[PET-OMat-S (machine-learned potential)] Mn2FeAs (F-43m): lowest ω_opt(Γ) (< 0 if imaginary) = 206.5 cm-1
[SevenNet-0 (machine-learned potential)] MnAc2O4 (I4/mmm): lowest ω_opt(Γ) (< 0 if imaginary) = -60.31 cm-1